Calculated properties

BaLaAgTe3 (Cmcm) by r2SCAN+rVV10 and r2SCAN -> hole effective mass including the polaron correction 0.66 m₀
CdSe (R3m) by r2SCAN+rVV10 and r2SCAN -> hole effective mass including the polaron correction 1.2 m₀
MgSnSb2 (I-42d) by r2SCAN+rVV10 and r2SCAN -> hole effective mass including the polaron correction 0.28 m₀
ordered InSb$_{0.5}$P$_{0.5}$ (I$\bar{4}$2d, tetragonal) by r2SCAN+rVV10 and r2SCAN -> hole effective mass including the polaron correction 0.28 m₀
ordered In$_{0.5}$Al$_{0.5}$Sb (I$\bar{4}$2d, tetragonal) by r2SCAN+rVV10 and r2SCAN -> hole effective mass including the polaron correction 0.37 m₀
ordered Ba$_{0.25}$Sr$_{0.25}$Ca$_{0.5}$Se (P2/m, monoclinic) by r2SCAN+rVV10 and r2SCAN -> hole effective mass including the polaron correction 0.95 m₀
Zn$_{2}$Ti$_{3}$O$_{8}$ (C2/m, monoclinic) by r2SCAN meta-GGA -> hole effective mass including the polaron correction 5.4 m₀
Pd$_{2}$SnO$_{6}$ (C2/m, monoclinic) by r2SCAN+rVV10 and r2SCAN -> hole effective mass including the polaron correction 3.7 m₀
ordered CdSe$_{0.5}$S$_{0.5}$ (I$\bar{4}$2d, tetragonal) by r2SCAN+rVV10 and r2SCAN -> hole effective mass including the polaron correction 0.99 m₀
Cu$_{2}$MgGeSe$_{4}$ (I$\bar{4}$2m, tetragonal) by r2SCAN meta-GGA -> hole effective mass including the polaron correction 0.72 m₀
YMoN$_{3}$ (P2$_{1}$/m, monoclinic) by r2SCAN meta-GGA -> hole effective mass including the polaron correction 1.2 m₀
SiP$_{2}$O$_{7}$ (P6$_{3}$/m, hexagonal) by r2SCAN meta-GGA -> hole effective mass including the polaron correction 9.9 m₀